Computed values

- LiZn(CO3)(OH) in Pmn21, #31: DFT-r2SCAN elastic stiffness C11 78.9 GPa, elastic stiffness C12 29.7 GPa, elastic stiffness C13 35.5 GPa, elastic stiffness C22 134 GPa, elastic stiffness C23 56.0 GPa, elastic stiffness C33 120 GPa
- Bi2Rh2TiHf in Pm, #6: DFT-r2SCAN elastic stiffness C44 48.1 GPa, elastic stiffness C55 48.9 GPa, elastic stiffness C66 52.2 GPa, elastic stiffness C15 0.3 GPa, elastic stiffness C25 -0.2 GPa, elastic stiffness C35 -0.1 GPa
- Pr2(HPO3)3·H2O in P21/c, #14: DFT-r2SCAN elastic stiffness C11 93.0 GPa, elastic stiffness C12 31.3 GPa, elastic stiffness C13 37.9 GPa, elastic stiffness C22 63.5 GPa, elastic stiffness C23 44.1 GPa, elastic stiffness C33 124 GPa
- MgCuP in Pnma: DFT-r2SCAN elastic stiffness C44 56.7 GPa, elastic stiffness C55 60.4 GPa, elastic stiffness C66 35.4 GPa
- Rh3PrB2 in P6/mmm, #191: DFT-r2SCAN elastic stiffness C11 377 GPa, elastic stiffness C12 106 GPa, elastic stiffness C13 186 GPa, elastic stiffness C33 230 GPa, elastic stiffness C44 101 GPa
- Zn2Ag3F8 in C2/m, #12: DFT-r2SCAN elastic stiffness C44 16.3 GPa, elastic stiffness C55 10.4 GPa, elastic stiffness C66 15.5 GPa, elastic stiffness C15 24.2 GPa, elastic stiffness C25 13.8 GPa, elastic stiffness C35 10.1 GPa
- SrP6N12H4 in Fmm2, #42: DFT-r2SCAN elastic stiffness C11 203 GPa, elastic stiffness C12 50.7 GPa, elastic stiffness C13 63.2 GPa, elastic stiffness C22 163 GPa, elastic stiffness C23 45.2 GPa, elastic stiffness C33 241 GPa
- CrMnTe3 in R-3, #148: r2SCAN+rVV10 elastic stiffness C15 -2.0 GPa
- RuMn3Sc2 in C2/m, #12: DFT-r2SCAN elastic stiffness C11 142 GPa, elastic stiffness C12 60.2 GPa, elastic stiffness C13 73.0 GPa, elastic stiffness C22 166 GPa, elastic stiffness C23 47.5 GPa, elastic stiffness C33 200 GPa
- BiSr8Sb5 in I-4, #82: r2SCAN+rVV10 elastic stiffness C16 -1.8 GPa
- Ga2RhRuLa in I-4m2, #119: DFT-r2SCAN elastic stiffness C11 181 GPa, elastic stiffness C12 101 GPa, elastic stiffness C13 78.4 GPa, elastic stiffness C33 159 GPa, elastic stiffness C44 27.4 GPa, elastic stiffness C66 68.7 GPa
- Ni2MgAs2 in C2/m, #12: DFT-r2SCAN elastic stiffness C46 -7.6 GPa